formula, symmetry, case, measured, theory, remark, result
MnCo2Al, Fm-3m, "Cd substituting for Al, 1 in 8", -, r2SCAN meta-GGA, -, lattice constant a 5.710 Å; mean distance from the doped site to its 8 nearest neighbours 2.527 Å; change in volume per atom 2.618 %
PdAu8Zn6, R-3, -, -, DFT (PBEsol), doubtful, density of states within about 0.4 eV of the Fermi level 0.292 states/eV per atom
stannite-type MgCu₂SnSe₄, -, "neutral Mg on the Cu site, 32-atom host supercell, chemical potentials taken from the elemental phases", -, SOGGA, doubtful: it includes the strain energy of another functional's geometry, defect formation energy -1.27 eV
SrHN, Cmcm, "(001) surface, 10.8 Å thick", -, mBEEF, -, calculated band gap 1.56 eV
Mg₃Pt₂Sn₂, P6₃/mmc, "Ag-for-Mg substitution (11-fold site), 1 in every 18 substituted", -, DFT (PBEsol), -, substitution energy 0.35 eV
AgCl, R3m, "(11-20) surface, 4.2 Å film", AgCl (Fm-3m): electron affinity = 3 eV, HSE06 hybrid DFT, -, electron affinity 3.61 eV
ordered In₀.₈₇₅Ga₀.₁₂₅Se₀.₆₂₅S₀.₃₇₅, P3m1, "Cl-for-S substitution (site 3 of 3), 1 in every 12 substituted", -, r²SCAN+D3(BJ)-ATM, "doubtful: the moment doesn't fit the electron count, so bands are partly filled on this k-mesh", net spin moment of the cell 0.556 μB; largest spin moment on one atom 0.061 μB
Nb₃Au₂, I4/mmm, "Co-for-Au substitution, 1 in every 10 substituted", -, DFT (PBEsol), -, density of states within about 0.4 eV of the Fermi level 0.730 states/eV per atom
Ti₃VMo₄Pd₄, I4mm, -, -, DFT-LDA, doubtful: it includes the strain energy of another functional's geometry, energy of mixing from VMoPd and TiMoPd in the P4/nmm structure -1.702 meV/atom
KGdTe₄, P4/nbm, "(100) surface, 10.1 Å thick", -, HSE12s, -, calculated band gap 1.42 eV
Pt₅Cu, P4/mmm, "neutral O interstitial, cell size N_atoms = 24", -, DFT (PBEsol), -, density of states within about 0.4 eV of the Fermi level 1.280 states/eV per atom
HfPt₂S₃Se₃, -, "Te-for-S substitution (site 2 of 3) in a sheet, 1 in every 9 substituted", -, PET-OMat-S (machine-learned potential), -, substitution energy -0.09 eV
BeZn₄Se₃Te₂, Imm2, -, -, r2SCAN meta-GGA, -, lattice constant a 4.063 Å; lattice constant b 4.074 Å; lattice constant c 28.77 Å
CdZn₂STe₂, I-4m2, "(100) surface, 8.4 Å thick", -, DFT (PBEsol), -, electron affinity 3.98 eV
BaMg₃La₂, P4/mmm, "(110) surface, 11.3 Å thick", -, HSE06 hybrid DFT, -, calculated band gap 0.00 eV
CuBSe2, Pna21, "(010) surface, 7.3 Å film", -, HSE06 hybrid DFT, -, surface energy 0.20 J/m²